Calculated properties

With GGA-PBEsol, we obtain for polar orthorhombic (Pca21) HfO2 with Sc on 12.5% of the cation sites and W on 6.25% of the cation sites (stress-free, one quasi-random Hf26Sc4W2O64 cell, single domain, axis 1 the long one and 3 along the polarization as counted from fluorite) (remark: not checked against measurements) an elastic tensor component C<sub>44</sub> of 85 GPa, an elastic tensor component C<sub>55</sub> of 80 GPa and an elastic tensor component C<sub>66</sub> of 119 GPa.

With r2SCAN+rVV10, we obtain for CF2 adsorbed on bare amorphous HfO2 (coverage 0.84 per nm², intact) (remark: not checked against measurements; one small patch, and a learned potential made the glass; at best metastable, as a reacted form is lower in r2SCAN+rVV10) an E<sub>ad</sub> (negative values indicate attraction to the surface) of -2.27 eV.